{"compound": "RuW2NbO8", "space_group": "Cmmm, no. 65", "system": "at 12 GPa", "method": "PBEsol", "distance from Ru to its farthest first-shell neighbor [Å]": 2.019, "volumetric change [%]": -3.796}
{"compound": "CoAu3Cu2Sn6", "space_group": "P-3m1", "method": "PW91", "DOS within ~0.4 eV of EF [states/eV per atom]": 0.443}
{"compound": "Co2Ni3Si10", "space_group": "Immm, no. 71", "system": "+1.5% uniaxial strain along [100]", "method": "r2SCAN", "unit-cell edge length a [Å]": 3.827, "unit-cell edge length b [Å]": 5.293, "lattice constant c [Å]": 18.88, "calculated density [g/cm^3]": 4.993, "average nearest-neighbour interatomic distance [Å]": 2.300, "minimum first-shell distance around Co [Å]": 2.282}
{"compound": "ZrCrN2", "space_group": "R-3m, no. 166", "method": "r2SCAN", "magnetic moment [μB per atom]": 0.51}
{"compound": "Mg2Pd", "space_group": "P6222, no. 180", "method": "EAM (force field)", "remark": "doubtful: it relaxed to a cell whose proportions differ from the given one's by over 8%; without LO-TO splitting", "maximum zone-center phonon frequency (no LO-TO splitting) [1/cm]": 296}
{"compound": "HfTi3Si4", "space_group": "Pm, no. 6", "system": "+1% biaxial strain in the (001) plane", "method": "PBEsol", "DOS within ~0.2 eV of EF [states/eV per atom]": 0.292, "strain-induced change in total energy [meV/atom]": 2.667, "avg. in-plane stress (+ = tension) [GPa]": 2.844}
{"compound": "GdGaAl2O6", "space_group": "Cm", "method": "SevenNet-0+D3(BJ) (machine-learned potential)", "wavenumber of the lowest-lying optical phonon at the Brillouin zone centre (negative if imaginary) [1/cm]": 75.02}
{"compound": "Mn3Pt", "space_group": "P-4m2, no. 115", "system": "-2.25% biaxial strain in the (001) plane, other dimensions held", "method": "PBEsol", "magnetic moment [μB per atom]": 0.00}
{"compound": "Cd5S3Se2", "space_group": "R3m, no. 160", "method": "r2SCAN", "remark": "doubtful: it includes the strain energy of another functional's geometry", "E_form [eV/atom]": -0.77}
{"compound": "TeP2", "space_group": "P63/mmc, no. 194", "method": "PBE", "volume [Å³ per atom]": 26.3}
{"compound": "NbMoV2O8", "space_group": "Pmmm, no. 47", "system": "+0.8% biaxial strain in the (001) plane", "method": "PBE", "unit-cell edge length a [Å]": 2.947, "unit-cell edge length b [Å]": 6.723, "lattice constant c [Å]": 6.732, "calculated density [g/cm^3]": 5.214, "average nearest-neighbour interatomic distance [Å]": 1.987, "minimum first-shell distance around Nb [Å]": 1.977}
{"compound": "CdSiCS", "space_group": "P3m1, no. 156", "method": "PBE", "hole conductivity effective mass (directional harmonic mean) [mₑ]": 0.413}